| crystal | case | method | remark | ⁷¹Ga C_Q [MHz] | ηQ |
|---|---|---|---|---|---|
| amorphous InGaZnO4 (cooled at 270 K/ps) | Ga atom (with a share of the trapped electrons; neighbours O at 1.86, 1.93 and 1.97 Å; nearest metal In at 2.60 Å; 2.41 Å from the defect) at an O vacancy holding one H (charge -1; as H on metal; the missing O was bonded to 1 In, 1 Ga and 2 Zn; nearest metals Ga at 1.9 Å, Zn at 2.1 Å, In at 2.3 Å, Ga at 2.4 Å and Zn at 2.5 Å) | HSE06 on r2SCAN geometries | such values missed their lab check; a learned potential made the glass; metals trap two of the electrons, and in HSE06 such forms are almost never as stable as charge +1 | -19.8 | 0.63 |